First-principles data

We ran DD-PBE0 on HSE06 geometries on a defect pair of a substitutional Hf impurity at the Si site and the Cu interstitial in low quartz (silica) (charge +2, spin 1/2, about C1 symmetry, nucleus: Cu with 4 O at 1.89 to 2.24 Å, part of the defect and with the most spin) (remark: not checked against measurements) and found that its ⁶³Cu NQCC (eQV_zz/h) is -89.7 MHz.

When a substitutional Cu impurity at the La site in hexagonal lanthanum oxide (charge +1, spin 1/2, about C1 symmetry, nucleus: Cu with 4 O at 1.84 to 1.88 Å and 2 La at 3.21 Å, part of the defect, 3.65 Å from the atom with the most spin) is calculated with DD-PBE0 on HSE06 geometries (remark: not checked against measurements; a lower, rearranged state exists), the ⁶³Cu NQCC (eQV_zz/h) is 73.6 MHz.

When Mg on Al's site next to interstitial Cu in α-Al2O3 [R-3c] (charge +1, spin 1/2, about C1 symmetry, nucleus: Cu with 6 O at 1.94 to 2.09 Å, 1 Mg at 2.20 Å and 1 Al at 2.26 Å, part of the defect and with the most spin) is calculated with DFT-HSE06 (remark: not checked against measurements), the ⁶³Cu NQCC (eQV_zz/h) is 125 MHz and the nuclear quadrupole coupling asymmetry η is 0.26.

We ran DFT-HSE06 on a substitutional Cu impurity at the Hf site in hafnon (hafnium silicate) (charge 0, spin 3/2, about Cs symmetry, nucleus: Cu with 6 O at 1.98 to 2.18 Å, part of the defect and with the most spin) (remark: not checked against measurements; a lower, rearranged state exists; the ground state is unsure) and found that its ⁶³Cu NQCC (eQV_zz/h) is -8.10 MHz and its nuclear quadrupole coupling asymmetry η is 0.46.

We ran DFT-HSE06 on Cu on Y's site in cubic Y2O3 [Ia-3] (charge 0, spin 1, on the Y site with 6 O at a mean 2.28 Å, about S6 symmetry, nucleus: Cu with 6 O at 2.13 Å, part of the defect and with the most spin) (remark: not checked against measurements) and found that its ⁶³Cu NQCC (eQV_zz/h) is 7.69 MHz and its nuclear quadrupole coupling asymmetry η is 0.00.